Simulation summary

Al3Ru2 (I4/mmm), free-standing [100] NW (diameter 0.47 nm), 4-atom Al2Ru2 repeat unit | RPBE on rescaled r2SCAN geometries (remark: not checked against measurements) | excess energy with respect to bulk at 0 K with metallic ruthenium as the reference for surplus atoms: 1.632 eV per atom | nominal-area surface energy γ (0 K, excess atoms at the chemical potential of bulk Ru metal): 2.23 J m⁻²
Ge-I, Al-N pair (Al_Ge–N_Ge), at the measured lattice, charge -1, spin 1/2, about Cs symmetry, nucleus: Ge with 4 Ge at 2.45 Å, 4.05 Å from the atom with the most spin, mean of 2 alike | HSE06 (remark: this charge is never the stable one; the isotropic part lacks core polarization) | ⁷³Ge Fermi contact hyperfine interaction: -15.2 MHz | b(⁷³Ge) (hyperfine tensor with A∥ = a + 2b): -1.91 MHz
gaseous AlCl2(OH), name: dichloro(hydroxo)aluminium | G0W0@ωB97X-D3(BJ)//ωB97X-D3(BJ) (remark: not checked against measurements) | binding energy of occupied level 8, counted from the highest, with levels of like energy grouped: 15.2 eV | binding energy of occupied level 9, counted from the highest, with levels of like energy grouped: 18.1 eV | binding energy of occupied level 10, counted from the highest, with levels of like energy grouped: 25.4 eV | binding energy of occupied level 11, counted from the highest, with levels of like energy grouped: 31.4 eV
Re (P63/mmc), substitutional Ga dopant (Ga_Re) | r²SCAN | net Bader charge of gallium: 0.17 e | Ga magnetic moment: 0 μ_B | V_rel: -0.3 Å³ | nearest Ga–Re separation: 2.76 Å
wurtzite AlN, Li-S pair (Li_Al–S_N), ground-state configuration in each charge state | r²SCAN (remark: not checked against measurements) | (0/-1) defect level above the top of the valence band: 0.85 eV | ∂(ε(0/-1) − E_VBM)/∂P: -1 meV/GPa | ∂(E_CBM − ε(0/-1))/∂P: 43 meV/GPa
clean (111) surface of Cu2O, Al atom (in CH3Al; bonded to C, and to 3 O of the surface) of reacted AlMe3 (split into CH3Al (on O), CH3 (on O) and CH3CuO (with CuO from the slab, with no bond to the surface)), 0.81 nm⁻² coverage | PBEsol ΔSCF on r2SCAN+rVV10 geometries (remark: its lab check passed, but had no case like this; another termination may be more stable; the surface is metastable, as it has a lower form; includes a rearrangement of the slab; its calibration, in a metal, may not carry over; other products may be lower) | Al 2p3/2 core-level binding energy (CLBE, from the surface's pre-adsorption vacuum level, aligned to one measured peak): 78.35 eV
diamond cubic Si (Fd-3m), S-Se pair (S_Si–Se_Si), trigonal C_3v center, charge q = +1 | PBEsol at r2SCAN's lattice | average distance between the defect S and its 3 neighbouring Si atoms in a supercell of 64 lattice sites sampled at a single k-point: 2.290 Å
uncovered (0001) face of ruthenium, band of the skeletal bend at C bonded to O and W (mixed with the skeletal bend at C bonded to O, two Ru and W; skeletal bend at W bonded to five C and four Ru; the lower in wavenumber of 2 such; 2 modes per cell) at the reacting site before the step W(CO)5* → W(CO)4* + CO* (earlier: W(CO)6 dissociates at its bond to CO), lateral cell size 1.0 nm² | r2SCAN+rVV10 (remark: such values missed their lab check in r2SCAN+rVV10) | intensity-weighted average harmonic wavenumber: 369 cm^-1
Zr adatom on a free-standing h-BN monolayer with a 21.8° 5-7 grain boundary with N-N bonds, adsorbed from below | r2SCAN+rVV10 | QB(Zr): 0.44 e | Hirshfeld spin moment of Zr: 3.10 μ_B | total spin moment M_tot: 4 μ_B | closest Zr–N distance: 2.47 Å | closest Zr–B distance: 2.53 Å
α-cristobalite SiO2(101) surface with 4.9 single silanol groups per nm², band of the bend of OH bonded to Si (mixed with the Si-O stretch of OH bonded to Si; the higher in wavenumber of 2 such; one mode per cell) at the reacting site before the step O-SiH2I* + H2O → O-SiH2(OH)* + HI (earlier: SiH2I2 binds at O-H and loses I as HI), lateral cell size 1.6 nm² | rev-vdW-DF2 (remark: not checked against measurements) | out-of-plane IR intensity per cell: 130 km/mol
solid Sr(C17H29)2(thf) (C17H29 has SMILES CC(C)(C)c1cc(C(C)(C)C)[c-](C(C)(C)C)c1), molecular crystal, space group P21/c, 4 formula units per primitive cell, hypothetical packing copied from the Ba analogue | rev-vdW-DF2 (remark: this method missed its lab check on differences between like compounds; this functional's sublimation energies depend on the pseudopotentials) | sublimation energy at 0 K without ZPE: 171.3 kJ mol⁻¹ | molar enthalpy of sublimation at T = 298 K, taken as the electronic sublimation energy minus 2RT: 166.3 kJ mol⁻¹ | negative of the intermolecular contribution to the lattice energy (−U_inter): 182.7 kJ mol⁻¹ | intramolecular energy change on going from the crystal conformation to the relaxed gas-phase conformation: -11.4 kJ mol⁻¹
reaction Sc(Me-amd)Cp2* → Sc(Me-amd)(Cp)* + (Cp)* on Al/Sc-terminated Al3Sc(111) precovered with 15.3 Al per nm², 2.03 nm² cell, Me-amd: N,N'-dimethylacetamidinate | harmonic transition-state theory on rev-vdW-DF2 (remark: this method missed its lab check on clean surfaces' barriers; the surface itself rearranges; the layer rearranges into a higher form than its reference, and a lower one may exist; the path may rise further; only an estimate, as no saddle converged; may be too fast, as any rise to the separated fragments isn't counted) | log₁₀ of the forward rate constant kf (s⁻¹) at 200 °C: 2.8 | log₁₀ of the forward rate constant kf (s⁻¹) at 300 °C: 4.3 | log₁₀ of the forward rate constant kf (s⁻¹) at 400 °C: 5.4 | log10 of the reaction probability per incident gas molecule at 300 °C: -6.1